Computed values

At the HSE06 ΔSCF on r²SCAN geometries level, an In atom (neighbours O at 2.06, 2.08, 2.08, 2.13 and 2.26 Å; nearest metal In at 3.10 Å; 2.07 Å from the defect) at an O vacancy (charge +2; the missing O was bonded to 2 In and 2 Ga; nearest metals In at 2.1 Å, Ga at 2.2 Å, In at 2.2 Å, Ga at 2.5 Å and Ga at 3.7 Å) in amorphous In-Ga mixed oxide with a molar In-to-Ga ratio of 2:1 (remark: not checked against measurements; a learned potential made the glass; without the cell's charged background, about 0.2 eV higher per unit of positive charge) shows an In 3d BE shift vs. mean In BE of the defect-free film of 0.22 eV.
At the HSE06 ΔSCF on r²SCAN geometries level, an In atom (neighbours O at 2.11, 2.14, 2.15, 2.23, 2.30 and 2.40 Å; nearest metal In at 3.21 Å) in amorphous In-Zn oxide (In:Zn = 5:1) (defect-free, quenched sample 5) (remark: not checked against measurements; a learned potential made the glass) shows an In 3d BE shift vs. mean In BE of the defect-free film of -0.04 eV.
At the HSE06 ΔSCF on r²SCAN geometries level, an In atom (neighbours O at 2.13, 2.15, 2.19 and 2.20 Å; H at 1.74 Å; nearest metal Zn at 3.15 Å; 1.74 Å from the defect) at an O vacancy holding two H (charge 0; as two H on metals; the missing O was bonded to 1 In and 2 Zn; nearest metals Zn at 2.0 Å, In at 2.1 Å, Zn at 2.3 Å, In at 3.4 Å and In at 3.4 Å) in amorphous In-Zn mixed oxide with a molar In-to-Zn ratio of 2:1 (remark: not checked against measurements; a learned potential made the glass) shows an In 3d BE shift vs. mean In BE of the defect-free film of 0.02 eV.
According to PBEsol ΔSCF on HSE06 geometries, an In atom (bonded to 6 O at 2.09 to 2.21 Å; 3.2 Å from the defect's centre; 2.2 Å into the amorphous In2O3 from the interface) at an In vacancy with added 3 H (charge +2; 3.5 Å into the amorphous In2O3 from the interface) in a stack of a-HfO₂/a-In₂O₃ stack (remark: atoms' shifts narrowly missed their lab check; one small model of the interface; includes a wider rearrangement of the stack) has an In 3d XPS peak shift toward higher binding energy from the average position inside the amorphous In₂O₃ before the defect is introduced of -0.10 eV, an In 3d binding energy shift due to initial-state effects, relative to the line averaged over the interior of the amorphous In₂O₃ before the defect is introduced of -0.21 eV and a total minus initial-state In 3d BE shift, both measured from the mean line inside the amorphous In₂O₃ with the defect absent of 0.11 eV.
At the r²SCAN ΔSCF level, an In atom (with a share of the trapped electrons; neighbours O at 2.11, 2.15, 2.15 and 2.17 Å; nearest metal In at 2.99 Å; 1.99 Å from the defect) at an O vacancy holding one H (charge -1; as H on metal; the missing O was bonded to 4 In; nearest metals In at 2.0 Å, In at 2.0 Å, In at 2.5 Å, In at 2.5 Å and Zn at 3.4 Å) in amorphous In-Ga-Zn oxide (In:Ga:Zn = 10:1:1) (remark: not checked against measurements; a learned potential made the glass; it may ionize in a larger cell; metals trap two of the electrons, and in HSE06 such forms are almost never as stable as charge +1; without the cell's charged background, about 0.2 eV higher per unit of positive charge) shows an In 3d BE shift vs. mean In BE of the defect-free film of -0.58 eV.
According to HSE06 ΔSCF on r²SCAN geometries, Te on As's site next to a vacancy of As in CuAu-I ordered InGaAs2 (P-4m2) (In and Ga in alternate (001) planes (the real alloy is mostly random), charge +2, atom: In with 2 As at 2.70 to 2.76 Å, 1 Te at 2.93 Å and 1 In at 3.05 Å, 1.9 Å from the defect) (remark: such values missed their lab check, which had only other elements; one k-point can split like atoms by about 0.3 eV) has an In 3d XPS chemical shift relative to the defect-free host of 0.59 eV.
At the r²SCAN ΔSCF level, an In atom (with a share of the trapped electrons; neighbours O at 2.15, 2.25, 2.27, 2.42 and 2.46 Å; nearest metal Ga at 2.98 Å; 1.86 Å from the defect) at an O vacancy (charge 0; the missing O was bonded to 2 In and 1 Ga; nearest metals In at 1.7 Å, In at 1.9 Å, Ga at 2.6 Å, Ga at 3.1 Å and Ga at 3.4 Å) in amorphous multicomponent oxide with In, Ga and Zn cations in a mole ratio of 3:2:1 (remark: not checked against measurements; a learned potential made the glass) shows an In 3d BE shift vs. mean In BE of the defect-free film of -0.39 eV.
At the PBEsol ΔSCF on r²SCAN geometries level, C on P's site next to interstitial H in zinc-blende InP (F-43m) (charge 0, atom: In with 1 C at 2.22 Å and 3 P at 2.58 to 2.60 Å, 2.2 Å from the defect) (remark: such values missed their lab check, which had only other elements; one k-point can split like atoms by about 0.3 eV) shows an In 3d XPS chemical shift relative to the defect-free host of -0.21 eV.
According to HSE06 ΔSCF on r²SCAN geometries, an In atom (neighbours O at 2.15, 2.20, 2.21, 2.21 and 2.45 Å; H at 1.83 Å; nearest metal In at 3.00 Å; 1.83 Å from the defect) at an O vacancy holding two H (charge 0; as two H on metals; the missing O was bonded to 1 In and 2 Ga; nearest metals Ga at 1.8 Å, In at 2.2 Å, Ga at 2.4 Å, Ga at 3.4 Å and Ga at 3.8 Å) in amorphous multicomponent oxide with In, Ga and Zn cations in a mole ratio of 2:3:1 (remark: not checked against measurements; a learned potential made the glass) has an In 3d BE shift vs. mean In BE of the defect-free film of 0.12 eV.
According to r²SCAN ΔSCF, an In atom (with a share of the trapped electrons; neighbours O at 2.14, 2.20, 2.22, 2.30 and 2.53 Å; nearest metal In at 2.93 Å; 2.17 Å from the defect) at an O vacancy holding one H (charge -1; as H on metal; the missing O was bonded to 2 In and 2 Zn; nearest metals In at 1.9 Å, Zn at 2.1 Å, Zn at 2.1 Å, In at 2.2 Å and Zn at 3.5 Å) in amorphous In-Zn mixed oxide with a molar In-to-Zn ratio of 1:2 (remark: not checked against measurements; a learned potential made the glass; it may ionize in a larger cell; metals trap two of the electrons, and in HSE06 such forms are almost never as stable as charge +1; without the cell's charged background, about 0.2 eV higher per unit of positive charge) has an In 3d BE shift vs. mean In BE of the defect-free film of -0.78 eV.
According to LAK ΔSCF on r²SCAN geometries, an In atom (with a share of the trapped electrons; neighbours O at 2.12, 2.16 and 2.18 Å; H at 2.01 Å; nearest metal Zn at 2.68 Å; 1.53 Å from the defect) at an O vacancy holding one H (charge -1; as H on metal; the missing O was bonded to 1 In and 3 Zn; nearest metals In at 1.5 Å, Zn at 1.8 Å, Zn at 1.9 Å, Zn at 2.2 Å and In at 3.3 Å) in amorphous In-Zn mixed oxide with a molar In-to-Zn ratio of 1:3 (remark: not checked against measurements; a learned potential made the glass; it may ionize in a larger cell; metals trap two of the electrons, and in HSE06 such forms are almost never as stable as charge +1; without the cell's charged background, about 0.2 eV higher per unit of positive charge) has an In 3d BE shift vs. mean In BE of the defect-free film of -0.17 eV.
According to HSE06 ΔSCF on r²SCAN geometries, an In atom (neighbours O at 2.07, 2.08, 2.17, 2.17 and 2.44 Å; nearest metal Ga at 3.00 Å) in amorphous In-Ga-Zn oxide (In:Ga:Zn = 4:1:1) (defect-free, quenched sample 6) (remark: not checked against measurements; a learned potential made the glass) has an In 3d BE shift vs. mean In BE of the defect-free film of 0.37 eV.
According to HSE06 ΔSCF on r²SCAN geometries, an In atom (with a share of the trapped electrons; neighbours O at 2.07, 2.11, 2.26 and 2.28 Å; nearest metal In at 3.14 Å; 1.95 Å from the defect) at an O vacancy (charge 0; the missing O was bonded to 4 In; nearest metals In at 2.0 Å, In at 2.2 Å, In at 2.5 Å, In at 2.5 Å and In at 3.4 Å) in non-crystalline In₂O₃ (remark: not checked against measurements; a learned potential made the glass; it may ionize in a larger cell) has an In 3d BE shift vs. mean In BE of the defect-free film of -0.72 eV.
According to HSE06 ΔSCF on r²SCAN geometries, an In atom (neighbours O at 2.10, 2.13, 2.15, 2.15 and 2.20 Å; nearest metal Zn at 3.24 Å; 2.14 Å from the defect) at an O vacancy (charge +2; the missing O was bonded to 2 In, 1 Ga and 1 Zn; nearest metals In at 2.1 Å, Zn at 2.3 Å, Ga at 2.5 Å, In at 2.7 Å and In at 3.4 Å) in amorphous multicomponent oxide with In, Ga and Zn cations in a mole ratio of 4:2:3 (remark: not checked against measurements; a learned potential made the glass; without the cell's charged background, about 0.2 eV higher per unit of positive charge) has an In 3d BE shift vs. mean In BE of the defect-free film of 0.51 eV.
According to LAK ΔSCF on r²SCAN geometries, an In atom (with a share of the trapped electrons; neighbours O at 2.21, 2.24, 2.36 and 2.37 Å; nearest metal In at 3.07 Å; 2.1 Å from the defect) at an O vacancy holding one H (charge -1; as H on metal; the missing O was bonded to 3 In and 1 Zn; nearest metals In at 2.1 Å, Zn at 2.3 Å, In at 2.4 Å, In at 2.4 Å and In at 3.1 Å) in amorphous In-Ga-Zn oxide (In:Ga:Zn = 1:3:6) (remark: not checked against measurements; a learned potential made the glass; it may ionize in a larger cell; metals trap two of the electrons, and in HSE06 such forms are almost never as stable as charge +1; without the cell's charged background, about 0.2 eV higher per unit of positive charge) has an In 3d BE shift vs. mean In BE of the defect-free film of -0.69 eV.
According to LAK ΔSCF on r²SCAN geometries, an In atom (with a share of the trapped electrons; neighbours O at 2.10, 2.16, 2.18 and 2.20 Å; nearest metal Zn at 3.10 Å; 1.94 Å from the defect) at an O vacancy (charge 0; the missing O was bonded to 3 In and 1 Zn; nearest metals Zn at 1.9 Å, In at 1.9 Å, In at 2.1 Å, In at 2.3 Å and Ga at 3.3 Å) in amorphous multicomponent oxide with In, Ga and Zn cations in a mole ratio of 2:1:3 (remark: not checked against measurements; a learned potential made the glass) has an In 3d BE shift vs. mean In BE of the defect-free film of -0.36 eV.
According to LAK ΔSCF on r²SCAN geometries, an In atom (with a share of the trapped electrons; neighbours O at 2.15, 2.29, 2.29, 2.36 and 2.38 Å; nearest metal Zn at 2.79 Å; 3.97 Å from the defect) at an O vacancy holding one H (charge -1; as H on metal; the missing O was bonded to 1 In and 2 Zn; nearest metals Zn at 1.8 Å, In at 2.4 Å, Zn at 2.4 Å, In at 3.4 Å and Zn at 3.7 Å) in amorphous In-Zn oxide (In:Zn = 1:1) (remark: not checked against measurements; a learned potential made the glass; it may ionize in a larger cell; metals trap two of the electrons, and in HSE06 such forms are almost never as stable as charge +1; without the cell's charged background, about 0.2 eV higher per unit of positive charge) has an In 3d BE shift vs. mean In BE of the defect-free film of -0.80 eV.
At the HSE06 ΔSCF on r²SCAN geometries level, the metal atom (of those within 4 Å) whose 1s level changes most at interstitial H (charge +1) in amorphous multicomponent oxide with In, Ga and Zn cations in a mole ratio of 1:2:1 (remark: not checked against measurements; a learned potential made the glass; without the cell's charged background, about 0.2 eV higher per unit of positive charge; some sites include a lasting rearrangement of the glass) shows an In 3d CLS (min. of 10 In sites, site BE minus average In BE in the defect-free film) of 0.02 eV, a highest In 3d core-level shift among 10 In sites, relative to the mean In 3d binding energy of the defect-free film of 1.05 eV, an average In 3d chemical shift for indium bonded to 5 O (4 sites, relative to the mean indium binding energy in the defect-free film) of 0.67 eV, an average In 3d chemical shift for indium bonded to 6 O (5 sites, relative to the mean indium binding energy in the defect-free film) of 0.18 eV, an average Zn 2p chemical shift at 13 zinc sites from the mean zinc binding energy in the defect-free film of 0.29 eV and a Zn 2p CLS (min. of 13 Zn sites, site BE minus average Zn BE in the defect-free film) of -0.39 eV.
At the PBEsol ΔSCF on HSE06 geometries level, an In atom (bonded to 5 O at 2.06 to 2.27 Å and 1 F at 2.37 Å; bonded to the added F; 2.6 Å into the amorphous InGaZnO4 from the interface) at an O vacancy with added F (charge +1; 1.9 Å into the amorphous InGaZnO4 from the interface) in a stack of amorphous SiO2 on amorphous InGaZnO4 (model 2) (remark: atoms' shifts narrowly missed their lab check; one small model of the interface) shows an In 3d XPS peak shift toward higher binding energy from the average position inside the amorphous InGaZnO₄ before the defect is introduced of 0.29 eV, an In 3d binding energy shift due to initial-state effects, relative to the line averaged over the interior of the amorphous InGaZnO₄ before the defect is introduced of 0.19 eV and a total minus initial-state In 3d BE shift, both measured from the mean line inside the amorphous InGaZnO₄ with the defect absent of 0.10 eV.
At the HSE06 ΔSCF on r²SCAN geometries level, an In atom (neighbours O at 2.09, 2.12, 2.18 and 2.18 Å; H at 1.81 Å; nearest metal Zn at 2.87 Å; 1.81 Å from the defect) at interstitial H (charge -1; as H on metal; nearest metals In at 1.8 Å, Zn at 1.9 Å, Ga at 2.7 Å, Zn at 2.8 Å and In at 3.6 Å) in amorphous In-Ga-Zn oxide (In:Ga:Zn = 2:1:2) (remark: not checked against measurements; a learned potential made the glass; usually not the lowest form at this charge; includes a lasting rearrangement of the glass; without the cell's charged background, about 0.2 eV higher per unit of positive charge) shows an In 3d BE shift vs. mean In BE of the defect-free film of 0.09 eV.
At the HSE06 ΔSCF on r²SCAN geometries level, the Li–In complex (Liᵢ–In_Hf) in baddeleyite-type hafnium dioxide (charge 0, atom: In with 7 O at 2.14 to 2.44 Å and 1 Li at 2.36 Å, part of the defect) (remark: such values missed their lab check, which had only other elements) shows an In 3d core-level shift with respect to In_Hf in the -1 charge state of 0.34 eV.
At the HSE06 ΔSCF on r²SCAN geometries level, an In atom (neighbours O at 2.07, 2.09, 2.27 and 2.31 Å; H at 1.80 Å; nearest metal In at 3.09 Å; 1.8 Å from the defect) at interstitial H (charge -1; as H on metal; nearest metals In at 1.8 Å, In at 2.0 Å, Ga at 2.9 Å, In at 3.1 Å and In at 3.3 Å) in amorphous In-Ga oxide (In:Ga = 3:1) (remark: not checked against measurements; a learned potential made the glass; usually not the lowest form at this charge; without the cell's charged background, about 0.2 eV higher per unit of positive charge) shows an In 3d BE shift vs. mean In BE of the defect-free film of 0.23 eV.
At the HSE06 ΔSCF on r²SCAN geometries level, an In atom (neighbours O at 2.04, 2.07, 2.10, 2.24, 2.30 and 2.62 Å; nearest metal Ga at 2.95 Å; 3.1 Å from the defect) at interstitial H (charge +1; as a hydroxyl; nearest metals Ga at 2.5 Å, In at 2.7 Å, Ga at 2.9 Å, In at 3.1 Å and Zn at 3.1 Å) in amorphous InGaZnO₄ generated with a cooling rate of 3 K/ps (remark: not checked against measurements; a learned potential made the glass; without the cell's charged background, about 0.2 eV higher per unit of positive charge) shows an In 3d BE shift vs. mean In BE of the defect-free film of 0.11 eV.